[r²SCAN] Co2 Na1 O6 Sc1 in Pmc2_1, orthorhombic: mass per unit volume = 5.06 g cm⁻³, energy above the convex hull of competing phases = 148 meV per atom, cohesion energy = 4.99 eV per atom
[r²SCAN] K1 Li1 Mn1 Se2 in I-4m2, tetragonal: mass per unit volume = 3.56 g cm⁻³, energy above the convex hull of competing phases = -11 meV per atom, cohesion energy = 3.44 eV per atom
[PBE] Al2 Ir1 Mo1 in P4/nmm, tetragonal: mass per unit volume = 9.67 g cm⁻³, energy above the convex hull of competing phases = 84 meV per atom, cohesion energy = 5.68 eV per atom, total density of states (TDOS) at EF = 0.43 per eV per atom
[r²SCAN] δ-Ni2Si: mass per unit volume = 7.56 g cm⁻³, energy above the convex hull of competing phases = -44 meV per atom, cohesion energy = 5.19 eV per atom, total density of states (TDOS) at EF = 0.47 per eV per atom; vs experiment: density = 7.44 g/cm³
[r²SCAN] B4 Cr1 Hf1 in Cmmm, orthorhombic: mass per unit volume = 8.54 g cm⁻³, cohesion energy = 6.46 eV per atom, total density of states (TDOS) at EF = 0.24 per eV per atom
[r²SCAN] Ge1 La1 Ru1 in P4/nmm, tetragonal: mass per unit volume = 7.79 g cm⁻³, energy above the convex hull of competing phases = -23 meV per atom, cohesion energy = 5.45 eV per atom, total density of states (TDOS) at EF = 0.81 per eV per atom
[r²SCAN] Fe3 Ge2 Zn1 in P6/mmm, hexagonal: mass per unit volume = 7.15 g cm⁻³, cohesion energy = 3.86 eV per atom, total density of states (TDOS) at EF = 0.438 per eV per atom
[r2SCAN+rVV10] Tl2SrSnS4 in P21212: mass per unit volume = 5.65 g cm⁻³, cohesion energy = 3.80 eV per atom
[r²SCAN] ScAlB2 in R3m: mass per unit volume = 3.27 g cm⁻³, cohesion energy = 5.42 eV per atom, total density of states (TDOS) at EF = 0.314 per eV per atom
[r2SCAN+rVV10] C6 N14 Si6 W3 in P-62m, hexagonal: mass per unit volume = 5.76 g cm⁻³, energy above the convex hull of competing phases = 82 meV per atom, cohesion energy = 6.54 eV per atom
[r²SCAN] O5 Te1 W1 in P2_1, monoclinic: mass per unit volume = 5.97 g cm⁻³, energy above the convex hull of competing phases = 24 meV per atom, cohesion energy = 5.24 eV per atom
[r2SCAN+rVV10] Cu1 K1 O2 in Cmcm, orthorhombic: mass per unit volume = 3.33 g cm⁻³, energy above the convex hull of competing phases = -66 meV per atom, cohesion energy = 3.87 eV per atom
[r2SCAN+U+rVV10] Cl3 S1 V1 in P2/c, monoclinic: mass per unit volume = 2.74 g cm⁻³, energy above the convex hull of competing phases = 177 meV per atom
[r²SCAN] Al1 In3 Zr5 in P6_3/mcm, hexagonal: mass per unit volume = 7.01 g cm⁻³, cohesion energy = 4.78 eV per atom, total density of states (TDOS) at EF = 0.859 per eV per atom
[r2SCAN+U] Ac2 Ni1 O6 Tc1 in P2/c, monoclinic: mass per unit volume = 8.95 g cm⁻³, energy above the convex hull of competing phases = 44 meV per atom
[r²SCAN] Al1 F6 La1 in Fm-3m, cubic: mass per unit volume = 3.28 g cm⁻³, energy above the convex hull of competing phases = 88 meV per atom, cohesion energy = 5.70 eV per atom
[r²SCAN] Ca1 Cd1 Pd2 in Cmmm, orthorhombic, non-spin-polarized: mass per unit volume = 8.18 g cm⁻³, cohesion energy = 3.43 eV per atom, total density of states (TDOS) at EF = 0.28 per eV per atom
[r²SCAN] I2 Mo3 Se2 in R3, rhombohedral: mass per unit volume = 6.56 g cm⁻³, energy above the convex hull of competing phases = 44 meV per atom, cohesion energy = 3.97 eV per atom
[r²SCAN] B1 Rh3 Sc1 in Pm-3m, cubic: mass per unit volume = 8.83 g cm⁻³, energy above the convex hull of competing phases = -99 meV per atom, total density of states (TDOS) at EF = 0.648 per eV per atom
[PBE] Al2 Ba1 O4 in I-4, tetragonal: mass per unit volume = 3.71 g cm⁻³, energy above the convex hull of competing phases = 43 meV per atom, cohesion energy = 6.03 eV per atom; vs experiment: Al2 Ba1 O4 (P63): density = 3.99 g/cm³
[r2SCAN+U] F3 Fe1 Ni1 O1 in Pmn2_1, orthorhombic: mass per unit volume = 4.69 g cm⁻³, energy above the convex hull of competing phases = 2 meV per atom
[r²SCAN] wurtz-stannite AgCd2GaS4: mass per unit volume = 4.69 g cm⁻³, energy above the convex hull of competing phases = -1 meV per atom, cohesion energy = 3.18 eV per atom; vs experiment: density = 4.7557 g/cm³ (orthorhombic, X-ray density)
[PBE] Co2 Y1 in P4/nmm, tetragonal: mass per unit volume = 6.55 g cm⁻³, energy above the convex hull of competing phases = 114 meV per atom, cohesion energy = 4.82 eV per atom, total density of states (TDOS) at EF = 1.20 per eV per atom
[PBE] Be4 F8 O5 P2 in C2, monoclinic: mass per unit volume = 1.27 g cm⁻³, energy above the convex hull of competing phases = 4 meV per atom, cohesion energy = 5.26 eV per atom